First-principles data

r2SCAN+rVV10 gives a 5-atom Mn cluster on Cu(100) (lowest heaped or upright form) a minimum Mn–Mn distance within the cluster of 2.68 Å, a nearest-neighbor distance to a surface Cu atom of 2.48 Å, a qB(cluster) of 1.56 e, a net spin magnetisation of the cluster by Hirshfeld partitioning of 5.0 Bohr magnetons and an adhesion energy relative to the free cluster frozen in its supported geometry (positive = bound) of 9.18 eV.
PBEsol predicts that adsorbed Mn cluster of size n = 3 on Ti(0001) (lowest-energy structure lying parallel to the surface) (remark: the program warned about an electronic state; the slab's magnetism may be an artefact; its magnetic state differs between methods) has a minimum Mn–Mn distance within the cluster of 2.54 Å, a nearest-neighbor distance to a surface Ti atom of 2.36 Å, a net spin magnetisation of the cluster by Hirshfeld partitioning of 8.3 Bohr magnetons and an adhesion energy relative to the free cluster frozen in its supported geometry (positive = bound) of 9.22 eV.
r2SCAN+rVV10 gives a supported Mn_2 cluster on bare WC(0001), W-terminated (lowest-energy structure lying parallel to the surface) a minimum Mn–Mn distance within the cluster of 2.89 Å, a nearest-neighbor distance to a surface W atom of 2.57 Å, a qB(cluster) of 0.47 e, a net spin magnetisation of the cluster by Hirshfeld partitioning of 9.2 Bohr magnetons and an adhesion energy relative to the free cluster frozen in its supported geometry (positive = bound) of 5.84 eV.